DFT results

monoclinic (P21/c) HfO2 with Sc on 12.5% of the cation sites and W on 6.25% of the cation sites, stress-free, one quasi-random Hf26Sc4W2O64 cell | r2SCAN+rVV10 | effective coordination of O atoms 3.4 | mean interatomic distance from O to its bonded neighbors 2.111 Å
antipolar orthorhombic (Pbca) HfO2 co-doped with 12.5 cat.% Al and 6.25 cat.% W, relaxed lattice parameters and positions (zero stress), one Hf26Al4W2O64 SQS, no configurational averaging | r2SCAN+rVV10 | effective coordination of O atoms 3.2 | mean interatomic distance from O to its bonded neighbors 2.087 Å
monoclinic (P21/c) HfO2 with Ca on 6.25% of the cation sites and W on 6.25% of the cation sites, stress-free, one quasi-random Hf28Ca2W2O64 cell | r2SCAN+rVV10 | effective coordination of O atoms 3.3 | mean interatomic distance from O to its bonded neighbors 2.115 Å
centrosymmetric orthorhombic (Pbcn) HfO2 with La dopants on 6.25% and Nb dopants on 6.25% of the metal sites, Hf28La2Nb2O64 SQS supercell, one configuration, matched to the polar phase's (001) plane at 0% biaxial strain, own lowest-energy orientation | r2SCAN+rVV10 | effective coordination of O atoms 2.8 | mean interatomic distance from O to its bonded neighbors 2.090 Å